12R-Ba4ZrRu3O12 by MACE-MPA-0 (machine-learned potential) → cell volume per atom 15 Å^3/atom
MoCuRu3Ni3 intermetallic [Pmm2] by r2SCAN+rVV10 → cell volume per atom 12 Å^3/atom
MgLi2SiSTe3 [Cm] by HSE06 → cell volume per atom 27 Å^3/atom
ordered PtSn0.75Ge0.25Se [P1] by r2SCAN → cell volume per atom 20 Å^3/atom
Ca2MgTe2S [Immm] by HSE06 → cell volume per atom 28 Å^3/atom
FeIr2Pd intermetallic [R3m] by MACE-MPA-0 (machine-learned potential) → cell volume per atom 14 Å^3/atom
GaAlSb2 [Pca21] by r2SCAN → cell volume per atom 27 Å^3/atom
tantalum dioxide [I4_1/a] by r2SCAN → cell volume per atom 12 Å^3/atom